formula & symmetry & case & method & remark & result \\
\hline
iPrOH adsorbed on bare rutile TiO2(110) & - & coverage 0.87 per nm², intact & ωB97M-V//r²SCAN+rVV10 & depends on the slab's thickness & adsorption energy, negative when adsorption is favourable -1.55 eV \\
aqueous cleavage of the Si-O bond of the silicon oxynitride cluster model Si(NH$_2$)$_3$-OSiH$_3$ by HF with H$_3$PO$_4$ & - & reactants plus 3 explicit H2O, preformed etchant complex conc. 1 M, associative mechanism & r²SCAN-D4/SMD//B3LYP-D4 & this method missed its lab check; in ωB97M-V/SMD it lies below a neighboring minimum, so is no barrier from that side & G(TS3, H transfer) − G(isolated reactants) at 25 °C -75.5 kJ mol⁻¹ \\
m-HfO$_2$ & - & $\mathrm{N_{O}}$–$\mathrm{Sn_{Hf}}$ center, lowest-energy configuration for each charge state & HSE06 & its two charges lie on unlike sites or axes; not checked against measurements & transition level ε(−/+) measured from the VBM 1.73 eV; shift per unit pressure of the (+1/-1) defect level measured from the valence band edge, E$_T$ − E$_V$ 4 meV/GPa; ∂(E$_{CBM}$ − ε(+1/-1))/∂P -3 meV/GPa \\
InGaZnO$_4$ & P2/m & $\mathrm{Mg_{Zn}}$–$\mathrm{N_{O}}$ center, with an ordered cation distribution, O site with local environment 2 Ga + 2 Zn, mean neighbour distance 1.99 Å, net spin moment 1 μB when the charge is +2 and 0 μB when it is +1, in a metastable geometry when it is +1 & HSE06 & one charge is never the lowest (negative U); the pair isn't bound at some charges & transition level ε(+/2+) measured from the VBM 1.46 eV; transition level ε(+/2+) measured down from the CBM 1.56 eV \\
inward transport of atomic hydrogen at the Al$_3$Ta (110) facet terminated by aluminum & - & 1.4 H atoms/nm², from the lowest-energy site within 2.15 Å below the surface to the lowest-energy site at a depth of 2.15–5 Å & RPBE on rescaled rev-vdW-DF2 geometries & not checked against measurements; a lower minimum on the outer side makes the barrier from there higher; not the effective barrier, as the route passes a lower minimum that would trap the atom & E$_{TS}$ − E$_{IS}$ without zero-point energy 0.35 eV \\
hydrolytic cleavage in water of the silicon–bromine bond on a halogen-etched silicon surface modeled as a Si(SiH$_3$)$_3$–Br cluster & - & 2 additional explicit water molecules, pure water, associative mechanism & LC-ωPBE-D3(BJ)/SMD//B3LYP-D4 & this method missed its lab check; rough, as its top isn't a saddle & Δ‡G at 25 °C (greatest increase from the reactants or any preceding local minimum) 27.2 kJ mol⁻¹; base-10 logarithm of the per-bond Eyring rate (s⁻¹) in neat water at 25 °C 8.0 \\
polar orthorhombic (Pca21) Hf0.75Zr0.25O2 with Gd on 6.25% of the cation sites and compensating vacancies on 1.56% of the O sites & - & stress-free, one quasi-random Hf23Zr7Gd2O63 cell & r²SCAN+rVV10 & - & average Bader charge per Gd atom 2.20 e; average Bader charge per Hf atom 2.73 e; average Bader charge per Zr atom 2.69 e; average Bader charge per O atom -1.36 e \\
monoclinic Ga$_2$O$_3$ & - & $\mathrm{Zn_{Ga}}$–$\mathrm{H_{i}}$ center, charge +1, spin 1/2, on the Ga site with 4 O at a mean 1.84 Å, about C1 symmetry, nucleus: O with 2 Ga at 1.91 to 2.04 Å and 1 Zn at 2.01 Å, with the most spin & PBEsol on HSE06 geometries & - & ¹⁷O isotropic hyperfine coupling constant -34.0 MHz; axial component of the ¹⁷O hyperfine tensor, (A∥ − A$_{iso}$)/2 -81.0 MHz; e²qQ/h for ¹⁷O -5.02 MHz; net spin within the atom's Voronoi cell 0.527 electrons \\
a-In–Ga–Zn–O with cation ratio In:Ga:Zn = 1:4:1 & - & O atom (bonded to 2 In and 1 Ga; 3.50 Å from the defect) at an O vacancy (charge +2; the missing O was bonded to 2 Ga and 1 Zn; nearest metals Zn at 2.0 Å, Ga at 2.3 Å, Ga at 2.6 Å, In at 3.0 Å and Ga at 3.7 Å) & r2SCAN & such values missed their lab check; a learned potential made the glass; includes a lasting rearrangement of the glass & ¹⁷O quadrupole coupling constant (C_Q) 6.12 MHz; asymmetry parameter of the nuclear quadrupole interaction 0.16 \\
Sb2Te3 & R-3m & tetradymite structure, in tension along [10-10], other stresses relaxed & r²SCAN+rVV10 & - & true stress σ at a tensile strain of 1% 0.58 GPa; true stress σ at a tensile strain of 2.5% 1.39 GPa; true stress σ at a tensile strain of 5% 2.65 GPa \\
Pd substituting for one N atom 4.3 Å below the (100) surface of TiN & - & - & rev-vdW-DF2 & - & h_Pd above the clean-surface top atomic plane -4.18 Å; off-centre displacement of the palladium atom 0.12 Å; distance from the palladium atom to its nearest titanium neighbor 2.33 Å; Bader charge on Pd -1.02 e; greatest distance moved by a host atom 0.40 Å \\
bare α-Al2O3(0001) & - & reaction WCl5 → WCl4* + Cl* (dissociative adsorption), simulation box cross-sectional area: 1.37 nm2 & transition-state theory on HSE06-D3(BJ)//r²SCAN+rVV10 & r2SCAN+rVV10 missed its lab check on barriers & log10 of the rate constant (s⁻¹) for reaction from the adsorbed state at 100 °C 10.7; log10 of the rate constant (s⁻¹) for reaction from the adsorbed state at 200 °C 11.0; log10 of the rate constant (s⁻¹) for reaction from the adsorbed state at 300 °C 11.3; log10 of the rate constant (s⁻¹) for reaction from the adsorbed state at 400 °C 11.4 \\